First-principles data

PET-MAD-S 1.6 (machine-learned potential) gives ordered TiAuAl0.5Ga1.5 (space group Fmmm, No. 69) a bulk modulus of 107 GPa.
hybrid DFT (HSE06) predicts that TiWCN (space group P3, No. 143) has a density of states within about 0.4 eV of the Fermi level of 0.263 states/eV per atom.
HSE03 gives a neutral O vacancy in BaPdSbO6 (space group P312) (27-atom cell) a density of states within about 0.4 eV of the Fermi level of 0.416 states/eV per atom.
PET-OMAD-S (machine-learned potential) predicts that ordered Hg0.4Zn0.6Se0.4S0.4Te0.2 (space group Pm, No. 6) has a bulk modulus of 56 GPa.